We ran r2SCAN on r2SCAN+rVV10 geometries on a surface Hf atom (bonded to 6 O, and to O of the adsorbate; 1.1 Å below the adsorbate-free surface's top heavy atom) beside intact adsorbed EtOH on HfO2(001) (monoclinic, hydroxylated, bridging OH at 7.6 nm⁻²) (coverage 0.95 per nm²) and found that its ground-state q_Bader(Hf) is 2.64 e and its QTAIM charge of Hf in the presence of the core hole, including the hole's charge is 2.80 e.